non-crystalline InGaZnO<sub>4</sub> formed by cooling at 3 kelvin per picosecond, Ga atom (bonded to 4 O; 3.65 Å from the defect) at an O vacancy (charge 0; the missing O was bonded to 1 In and 2 Ga; nearest metals Ga at 1.5 Å, Ga at 1.7 Å, In at 2.4 Å, In at 3.2 Å and Ga at 3.6 Å)
functional: LAK on r2SCAN geometries
remark: such values missed their lab check; a learned potential made the glass
⁷¹Ga QCC (C_Q): 13.0 MHz